HfWTe8 (P422), (110) surface, 9.3 Å film
functional: PBE
electron work function: 3.98 eV

Rh2Al9 (P21/c), (001) surface, 4.3 Å film
functional: PBEsol
electron work function: 4.46 eV

IrTiSi2 (010) (P2_1/m), film 8.0 angstroms in thickness
functional: PBEsol
electron work function: 4.85 eV

NiSi, (001) film, about 14 Å thick, with Pd for the outermost Ni
functional: LDA
electron work function: 4.63 eV